Simulation summary

1. Cs2NaWF6 (Fm-3m), neutral Na interstitial, 30-atom cell: r2SCAN (remark: doubtful: the average over energy may be far from the value at the Fermi level itself, and can even change the other way) density of states within about 0.4 eV of the Fermi level 0.731 states/eV per atom
2. CaMg6In4 (P-6m2): LDA density of states within about 0.4 eV of the Fermi level 0.359 states/eV per atom